crystal  case  functional  remark  ¹⁷O QCC (C_Q) [MHz]  asymmetry parameter η of the electric field gradient tensor
amorphous InGaZnO4  O atom (bonded to 1 In, 1 Ga and 2 Zn; to 1 In, 1 Ga and 1 Zn without the defect; 2.51 Å from the defect) at an O vacancy holding one H (charge -1; as H on metal; the missing O was bonded to 3 In and 1 Zn; nearest metals In at 2.1 Å, Zn at 2.3 Å, In at 2.5 Å, In at 2.8 Å and Ga at 3.0 Å)  r²SCAN  such values missed their lab check; a learned potential made the glass; it may ionize in a larger cell; metals trap two of the electrons, and in HSE06 such forms are almost never as stable as charge +1; includes a lasting rearrangement of the glass  2.98  0.38